Computed values

copper dialuminide (CuAl2) [I4/mcm, No. 140], interstitial-interstitial H–O complex, θ phase structure, 96-site supercell by PBEsol on rescaled r2SCAN geometries (remark: not checked against measurements; only an order of magnitude, with no vibrational entropy) => log10 of the equilibrium pairing constant (the pairs' concentration over the product of the lone atoms', all per host atom, in dilute solution at 100 °C) 2.1, log10 of the equilibrium pairing constant (the pairs' concentration over the product of the lone atoms', all per host atom, in dilute solution at 400 °C) 1.7
p(2×2) asymmetric-dimer reconstruction of clean Si(100), Ta atom (in Cl4Ta; bonded to 4 Cl, and to Si of the surface) of reacted TaCl5 (split into Cl4Ta (on Si) and Cl (on Si)), coverage 0.85 per nm² by HSE06 ΔSCF on r2SCAN+rVV10 geometries (remark: its lab check passed, but had no case like this; its calibration, in a metal, may not carry over; other products may be lower; less sure, as electrons probably drifted into a level that the hole pulls down; less sure for a transition metal in a compound) => core-level Ta 4f7/2 binding energy (from the vacuum level of the adsorbate-free surface, calibrated to one measured line) 30.23 eV
CuAu-I ordered InGaAs2 [P-4m2], Si on Ga's site next to interstitial H, an ordered alloy, in its lowest form at each charge by HSE (remark: not checked against measurements) => change in formation energy at a hydrostatic volume change of -1.5% (charge 0) -8 meV, change in formation energy at a hydrostatic volume change of +1.5% (charge 0) 4 meV, change in formation energy at -2% biaxial strain in the (001) plane (charge 0) -7 meV, change in formation energy at +2% biaxial strain in the (001) plane (charge 0) -4 meV, change in formation energy at -1% strain under uniaxial stress along [100] of the tetragonal cell in the most favourable orientation (charge 0) -4 meV, change in formation energy at +1% strain under uniaxial stress along [100] of the tetragonal cell in the most favourable orientation (charge 0) -6 meV
reaction Al(iPr-amd)Cl* → AlCl* + iPr-amd* on Al/Ni-terminated NiAl(110), iPr-amd: N,N'-diisopropylacetamidinate by harmonic transition-state theory on RPBE//rev-vdW-DF2 (remark: the saddle has no imaginary mode on a rigid slab; DFT didn't follow the whole path) => log10 of the forward rate constant in s⁻¹ (200 °C) -6.9, log10 of the forward rate constant in s⁻¹ (300 °C) -3.8, log10 of the forward rate constant in s⁻¹ (400 °C) -1.6, log10 of the backward rate constant in s⁻¹ (300 °C, per site at unit coverages) 5.3
hydrogenated amorphous SiC with 42 atomic percent hydrogen (simulated as Si40C44H60), reaction Si-Si + NH3 → Si-NH2 + H-Si of one molecule with one Si-Si bond, at one 2.33 Å bond picked as typical, with the attacked Si bonded to 1 H, 1 C and 2 Si, and the leaving Si to 3 C and 1 Si at angles of 99°, 103° and 114° to the bond by rev-vdW-DF2 on r2SCAN+rVV10 geometries (remark: not checked against measurements; the glass is a bond-switching model; other bonds change too) => energy of the molecule beside the bond before it reacts (relative to the free gas and the empty glass) 1.05 eV
4H-silicon carbide, tungsten-on-silicon substitution (W_Si), on the quasi-cubic site of Si, net spin 1 μB at charge +1 and 2 μB at charge 0 by r2SCAN + one-dimensional multiphonon theory with HSE06 coupling (remark: from an extrapolated curve; other routes probably dominate; such values missed their lab check badly, and real capture can be far faster) => direct multiphonon capture cross-section at 300 K (hole capture at charge 0) 1.5e-21 cm²
the gas-phase reaction Ru(EtCp)(dmpd) + Si(NH2)4 → Ru(NHSi(NH2)3)(EtCp) + Hdmpd, second reactant: a molecular model of an amino group; surface modeled: silicon nitride; Hdmpd: 2,4-dimethyl-1,3-pentadiene, dmpd: 2,4-dimethylpentadienyl by transition-state theory with Eckart tunneling on r2SCAN-D4//ωB97X-D3(BJ) (remark: not checked against measurements) => log10 of the rate constant in cm³ molecule⁻¹ s⁻¹ (100 °C, high-pressure limit) -26.5, log10 of the rate constant in cm³ molecule⁻¹ s⁻¹ (200 °C, high-pressure limit) -24.3, log10 of the rate constant in cm³ molecule⁻¹ s⁻¹ (300 °C, high-pressure limit) -22.8, log10 of the rate constant in cm³ molecule⁻¹ s⁻¹ (400 °C, high-pressure limit) -21.7
gaseous RuO, name: ruthenium monoxide by B2GP-PLYP-D3(BJ)//ωB97X-D3(BJ) (remark: not checked against measurements; spin-contaminated) => vertical electron affinity 1.17 eV, adiabatic electron affinity 1.18 eV, anion vertical detachment energy 1.17 eV
gas-phase reaction Zr(MeCp)(OiPr)3 → Zr(MeCp)(OH)(OiPr)2 + propene by transition-state theory on ωB97M-V//PBE0-D3(BJ) (remark: not checked against measurements) => log10 of the high-pressure rate constant in s⁻¹ (200 °C) -15.8, log10 of the high-pressure rate constant in s⁻¹ (300 °C) -10.7, log10 of the high-pressure rate constant in s⁻¹ (400 °C) -7.0
non-crystalline Si3N4 with 4.3 surface NH2 and 4.3 surface NH per square nanometer, reaction [C5H7O2]* + Ru(tmm)(CO)3 → [C5H7O2]Ru(tmm)(CO)2* + CO (Ru(tmm)(CO)3 = tricarbonyl(trimethylenemethane)ruthenium) at a full inhibitor layer of acetylacetone (enol) (bound by Hacac + NH2* → C5H7O2* + NH3; 3.4 per nm²), 1.16 nm² cell by optB88-vdW//r2SCAN+rVV10 (remark: not checked against measurements; from a constrained structure, not a true saddle; its edge-sharing tetrahedra may be unusually reactive; one patch of a glass that a learned potential made; the slab has a lower form) => transition-state energy (relative to the separated reactants) 1.21 eV, activation barrier (from the adsorbed state) 1.85 eV
the reaction BH3* → BH2* + H* on Ir(111) by harmonic transition-state theory on r2SCAN+rVV10//rev-vdW-DF2 (remark: the same calculation in rev-vdW-DF2 missed its lab check on barriers; the saddle is mainly another motion than the bond's breaking; further bonds break past the saddle) => log10 of the forward rate constant in s⁻¹ (200 °C) 12.8, log10 of the forward rate constant in s⁻¹ (300 °C) 12.9, log10 of the forward rate constant in s⁻¹ (400 °C) 12.9, log10 of the backward rate constant in s⁻¹ (300 °C, per site at unit coverages) 12.1, log10 of the reaction probability per collision from the gas (300 °C) 0.0
hydroxylated α-Al2O3(0001) slab carrying 15.3 bridging OH groups per square nanometer of surface, Cl atom (in Cl4Ta; bonded to Ta; accepting an H bond from O; one of 4 alike) of the adsorbed product of the step O-H* + TaCl5 → O-TaCl4* + HCl, coverage 0.73 per nm² by PBEsol ΔSCF on r2SCAN+rVV10 geometries (remark: its lab check passed, but had no case like this; the product may have lower forms) => core-level Cl 2p3/2 binding energy (from the vacuum level of the adsorbate-free surface, calibrated to one measured line) 202.49 eV
MgGa2 [P63/mmc, No. 194], r2SCAN structure by r2SCAN + SOC + Boltzmann transport with a constant mean free path (remark: not checked against measurements) => transverse orbital magnetoresistance Δρ/ρ (averaged over three axes, with field times mean free path at 100 T nm) 2.0 %, transverse orbital magnetoresistance Δρ/ρ (averaged over three axes, with field times mean free path at 1000 T nm) 58 %, longitudinal orbital magnetoresistance Δρ/ρ (averaged over three axes, with field times mean free path at 100 T nm) 0.53 %, longitudinal orbital magnetoresistance Δρ/ρ (averaged over three axes, with field times mean free path at 1000 T nm) 11 %
substitutional C at a top-layer Si site of the Si-terminated PtSi(011) surface, axes b < a < c by r2SCAN+rVV10 on rescaled rev-vdW-DF2 geometries (remark: the same calculation in rev-vdW-DF2 missed its lab check on pure metals; metastable, as the impurity lies lower away from the site) => substitution energy (C taken from gaseous CH4 minus 2 H2, Si returned to solid Si) 5.02 eV, segregation energy (from the like site 5.1 Å deep, negative if this site is favored) -0.16 eV
gaseous ZrClBr, name: bromochlorozirconium by binary-encounter-Bethe (BEB) theory on Hartree-Fock orbitals with an ωB97M-V threshold (remark: not checked against measurements; its ionization threshold is unsure; Hartree-Fock's electronic state may differ from DFT's) => peak total electron-impact ionization cross section 12.0 Å², electron energy at the peak of the ionization cross section 62 eV
m-phase ZrO2 (P21/c) with a cerium content of 6.25% of all cations, clamped to the polar phase's (111) plane at +3% biaxial strain, in its own lowest orientation, one quasi-random Zr30Ce2O64 cell by HSE06 on r2SCAN+rVV10 geometries (remark: not checked against measurements) => energy relative to the polar Pca21 film -42.5 meV per formula unit
unsupported w-GaN(0001) film (P6_3mc, 10 cation layers), 2×2 cell, with 3 × (F⁻ added on the positive face and H⁺ added on the negative face) per 35 Å² cell by one-shot HSE06 on r2SCAN+rVV10 orbitals and geometries (remark: not checked against measurements; sensitive to the arrangement of H; the k-mesh can miss a band edge) => ionisation energy (polarization's positive face) 8.15 eV, ionisation energy (polarization's negative face) 4.41 eV, electron affinity (polarization's positive face) 5.30 eV, electron affinity (polarization's negative face) 1.57 eV, calculated band gap (counting any surface states) 2.9 eV
the aqueous cleavage of the Si-Ge bond of SiH(GeH3)(OH)-GeH3 (a cluster model of SiGe) by HF2⁻, 3 further explicit waters, etchant at 1 mol/L, associative path by ωB97M-V/SMD//B3LYP-D4 (remark: this method missed its lab check; the change with temperature is unreliable; a lower path may exist; ωB97M-V's barriers for Ge and SiGe are far above those from measured etch rates) => Gibbs energy barrier at 80 °C (largest rise from the reactants or any minimum reached first) 57.7 kJ/mol, log10 of the Eyring rate per bond in s⁻¹ (80 °C, 1 mol/L of etchant) 4.3
CF4 adsorbed on amorphous HfO2 with 6.7 OH per nm², coverage 0.84 per nm², intact by r2SCAN+rVV10 (remark: one small patch, and a learned potential made the glass) => deformation energy of the surface 0.01 eV, deformation energy of the adsorbate 0.00 eV, interaction energy of the deformed adsorbate and surface -0.40 eV, nonlocal dispersion term of the adsorption energy -0.28 eV, zero-point energy change on adsorption 0.01 eV, highest harmonic wavenumber of the adsorbate 1242 cm-1
amorphous InGaZnO4 (cooled at 3 K/ps), metal atom (of those within 4 Å) whose 1s level changes most at an O vacancy (charge +2) by r2SCAN ΔSCF (remark: not checked against measurements; a learned potential made the glass; without the cell's charged background, about 0.2 eV higher per unit of positive charge; some sites include a lasting rearrangement of the glass) => core-level Zn 2p binding-energy shift (relative to its element's mean in the defect-free film, lowest of 11 sites where that is Zn) 0.27 eV, core-level Zn 2p binding-energy shift (relative to its element's mean in the defect-free film, highest of 11 sites where that is Zn) 1.18 eV, core-level Zn 2p binding-energy shift (relative to its element's mean in the defect-free film, mean over the 4 sites where it's bonded to 3 O) 1.01 eV, core-level Zn 2p binding-energy shift (relative to its element's mean in the defect-free film, mean over the 7 sites where it's bonded to 4 O) 0.57 eV
amorphous SiO2 with 4.1 OH per nm², reaction O-H* + SiMe3(OEt) → O-SiMe2(OEt)* + CH4 (first ligand exchange), 1.45 nm² cell by ωB97M-V//r2SCAN+rVV10 with a CCSD(T) cluster correction (remark: r2SCAN+rVV10 missed its lab check on barriers; a higher saddle may lie on the way; one patch of a glass that a learned potential made; the saddle covers only part of the step) => activation barrier (from the adsorbed state) 2.00 eV, transition-state energy (relative to the separated reactants) 0.90 eV, reverse barrier (from the adsorbed products) 2.79 eV, overall barrier (largest rise from any state to a later one, desorption included) 2.00 eV
rock salt Ga0.75Sc0.25N with compensating vacancies on 4.17% of the cation sites and compensating vacancies on 4.17% of the N sites, stress-free, one quasi-random Ga34Sc12N46 cell by GGA-PBEsol (remark: the same calculation in r2SCAN+rVV10 missed its lab check) => energy relative to the wurtzite phase 329.5 meV per formula unit
gas-phase dissociative electron attachment e⁻ + TeHPh → TePh + H⁻ by ωB97M-V//ωB97X-D3(BJ) (remark: not checked against measurements) => thermochemical threshold energy at 0 K 1.84 eV
a regular Si-Si bond near the interface of Si4O5N2 on Si(001), 0.1 Å into the amorphous Si4O5N2 from interface 2, total charge 0, reaction: Si-Si + HF → Si-F + H-Si by HISS (remark: one path at one site in one model; not checked against measurements) => reverse barrier 1.30 eV